When L12 CoNi3 is calculated with PET-OMat-S (machine-learned potential), the V/N is 11 Å³/atom.